Computed values

1. BaMg11Au [C2/m], 197Au Mössbauer spectrum: r2SCAN Au Mössbauer ΔEQ -0.46 mm/s, zz component of the Au electric-field-gradient tensor in its principal axis system -4.28 ×10²¹ V/m², Au quadrupolar asymmetry parameter ηQ 0.24
2. Ag3AuLa6 [P2_1/m], Mössbauer signal from 197Au nuclei: r2SCAN Au Mössbauer ΔEQ 1.71 mm/s, zz component of the Au electric-field-gradient tensor in its principal axis system 14.2 ×10²¹ V/m², Au quadrupolar asymmetry parameter ηQ 0.91
3. CrIrPt2 [P4mm], Mössbauer signal from 193Ir nuclei: r2SCAN Ir Mössbauer ΔEQ 0.19 mm/s, zz component of the Ir electric-field-gradient tensor in its principal axis system 1.23 ×10²¹ V/m², Ir quadrupolar asymmetry parameter ηQ 0.00
4. AuIr2La2 [Immm], Mössbauer signal from 193Ir nuclei: r2SCAN Ir Mössbauer ΔEQ 5.13 mm/s, zz component of the Ir electric-field-gradient tensor in its principal axis system 31.8 ×10²¹ V/m², Ir quadrupolar asymmetry parameter ηQ 0.53
5. AlAu4Ba2In2 [I4/mmm], Mössbauer signal from 197Au nuclei: r2SCAN Au Mössbauer ΔEQ -2.93 mm/s, zz component of the Au electric-field-gradient tensor in its principal axis system -27.4 ×10²¹ V/m², Au quadrupolar asymmetry parameter ηQ 0.25
6. AuBa4Pd [P4/mmm], Mössbauer signal from 197Au nuclei: r2SCAN Au Mössbauer ΔEQ 0.33 mm/s, zz component of the Au electric-field-gradient tensor in its principal axis system 3.10 ×10²¹ V/m², Au quadrupolar asymmetry parameter ηQ 0.00
7. Al4Au2Sc3 [C2/m], Mössbauer signal from 197Au nuclei: r2SCAN Au Mössbauer ΔEQ 2.98 mm/s, zz component of the Au electric-field-gradient tensor in its principal axis system 27.8 ×10²¹ V/m², Au quadrupolar asymmetry parameter ηQ 0.27
8. AuCs2F6 [C2/m], Mössbauer signal from 197Au nuclei: r2SCAN Au Mössbauer ΔEQ -2.79 mm/s, zz component of the Au electric-field-gradient tensor in its principal axis system -26.3 ×10²¹ V/m², Au quadrupolar asymmetry parameter ηQ 0.06
9. La2Pt2Au [P4/mbm], 197Au Mössbauer spectrum: r2SCAN Au Mössbauer ΔEQ 2.34 mm/s, zz component of the Au electric-field-gradient tensor in its principal axis system 22.1 ×10²¹ V/m², Au quadrupolar asymmetry parameter ηQ 0.00
10. AuIrRhZn3Zr3 [P-6], Mössbauer signal from 197Au nuclei: r2SCAN Au Mössbauer ΔEQ 2.40 mm/s, zz component of the Au electric-field-gradient tensor in its principal axis system 22.6 ×10²¹ V/m², Au quadrupolar asymmetry parameter ηQ 0.00
11. AuOSc3 [I4/mcm], Mössbauer signal from 197Au nuclei: r2SCAN Au Mössbauer ΔEQ -0.15 mm/s, zz component of the Au electric-field-gradient tensor in its principal axis system -1.38 ×10²¹ V/m², Au quadrupolar asymmetry parameter ηQ 0.00
12. Sr2AuIn2 [Amm2], 197Au Mössbauer spectrum: r2SCAN Au Mössbauer ΔEQ 4.01 mm/s, zz component of the Au electric-field-gradient tensor in its principal axis system 37.6 ×10²¹ V/m², Au quadrupolar asymmetry parameter ηQ 0.21